compound  space group  functional  result
Mo9Si  P-1  r2SCAN  density 9.66 g/cm³; energy above competing phases 130 meV/atom; cohesive energy 5.54 eV/atom; states at Fermi level 0.57 per eV per atom
Rh₂MnTiSc₂  P3̄m1  r2SCAN  shear modulus 40 GPa; Young's modulus 109 GPa
Ba₂AgP₂O₈  C2/m  r2SCAN  shear modulus 24 GPa; Young's modulus 64 GPa
AuCuAgNaS₂  P2/c  r2SCAN  net moment 0.00 μB/atom